Calculated properties

Q: What does r²SCAN+rVV10 give for the 121Sb Mössbauer parameters of Y3ZrSb5 (P6_3/mcm)?
A: The average isomer shift relative to InSb is 0.25 mm/s.

Q: What does r²SCAN give for Pd4AgAu4 (I4/mmm) (remark: metallic, and in good metals electrons carry most of the heat)?
A: The bulk-to-shear modulus ratio is 4.03, the longitudinal speed of sound is 3.79 km s⁻¹, the speed of sound (transverse waves) is 1.64 km s⁻¹, the average sound velocity is 1.85 km s⁻¹, the θ_D is 217 K and the theoretical minimum κ_L is 0.61 W/m-K.

Task: estimate the r²SCAN result for YbGa2 (P6/mmm).
Answer: stiffness coefficient c11 153 GPa, stiffness coefficient c12 35.7 GPa, stiffness coefficient c13 46.5 GPa, stiffness coefficient c33 42.1 GPa and stiffness coefficient c44 56.6 GPa

Task: estimate the r²SCAN+U+rVV10 result for TiH2I3 (P6_3/mmc).
Answer: energy above the convex hull 32 meV per atom, density 3.83 g cm⁻³ and formation energy with SOC -0.582 eV/atom